Computed values

a-InGaZnO4 cooled at a rate of 270 × 10¹² K/s, Ga atom (bonded to 4 O; 3.59 Å from the defect) at an O vacancy holding one H (charge +1; as H on metal; the missing O was bonded to 2 In and 1 Ga; nearest metals Ga at 1.5 Å, In at 2.2 Å, In at 2.7 Å, Ga at 3.5 Å and Ga at 3.6 Å)
functional: HSE06 on r²SCAN geometries
remark: such values missed their lab check; a learned potential made the glass
quadrupole coupling C_Q of ⁷¹Ga: -11.5 MHz